When substitutional N on one Si site 0.4 Å below the Si-terminated NbSi₂(10-12) surface (N relaxes off the site) is calculated with BEEF-vdW on rescaled rev-vdW-DF2 geometries (remark: the same calculation in rev-vdW-DF2 missed its lab check on pure metals), the formation energy of substitutional N at the Si site relative to NH₃(g) − 3/2 H₂(g) and Si(s) is 1.09 eV and the segregation energy relative to the equivalent site 4.1 Å below the surface (negative if this site is favored) is -2.19 eV.
When Cl in place of one Ti atom 4.6 Å below the Si/Ti-terminated C54-TiSi2(131) surface (axes a < b < c, Cl relaxes off the site) is calculated with BEEF-vdW on rescaled rev-vdW-DF2 geometries (remark: the same calculation in rev-vdW-DF2 missed its lab check on pure metals; a host atom moved far off its site; metastable, as a structure with a displaced host atom lies lower), the substitution energy of Cl for Ti (Cl referenced to gas-phase HCl minus ½ H₂, Ti to solid Ti) is 5.45 eV.
When P in place of one Pt atom 1.0 Å below the Si-terminated PtSi(011) surface (axes b < a < c, P relaxes off the site) is calculated with RPBE on rescaled rev-vdW-DF2 geometries (remark: the same calculation in rev-vdW-DF2 missed its lab check on pure metals), the formation energy of substitutional P at the Pt site relative to PH₃(g) − 3/2 H₂(g) and Pt(s) is 1.58 eV and the segregation energy relative to the equivalent site 4.0 Å below the surface (negative if this site is favored) is -1.12 eV.
We ran r²SCAN+rVV10 on rescaled rev-vdW-DF2 geometries on Ta substituting for one Ni atom at a depth of 3.8 Å in Si-terminated NiSi₂(111) (remark: the same calculation in rev-vdW-DF2 missed its lab check on pure metals; a whole plane shifted sideways, so it may depend on the slab's size) and found that its substitution energy ΔE_sub (Ta source: solid Ta, Ni sink: bulk ferromagnetic Ni) is 3.14 eV.